{"compound": "LaSi2Al2", "space_group": "I4/mmm", "method": "PBEsol", "calculated band gap [eV]": 0.00}
{"compound": "PbGe2Si5", "space_group": "I-42m", "method": "LDA (VWN)", "calculated band gap [eV]": 0.17}
{"compound": "Cu2ScAlCl8 (copper scandium aluminum chloride)", "space_group": "C2", "method": "HSE06", "calculated band gap [eV]": 4.18}
{"compound": "GaAl2B2As5", "space_group": "R3m", "method": "HSE06", "calculated band gap [eV]": 0.99}
{"compound": "cubic SrTiO3", "space_group": "Pm-3m", "experimental value": "band gap = 3.2 eV (298 K)", "method": "WC", "calculated band gap [eV]": 1.89}
{"compound": "CuAgCoBr4", "space_group": "I-4", "system": "-1.5% uniaxial strain along [110]", "method": "HSE06", "calculated band gap [eV]": 3.06}
{"compound": "Li3InMn4Sn4", "space_group": "I4mm", "method": "HSE12s", "calculated band gap [eV]": 0.00}
{"compound": "MgScGe2 (magnesium scandium germanide)", "space_group": "P4/mmm", "method": "HSE06", "calculated band gap [eV]": 0.00}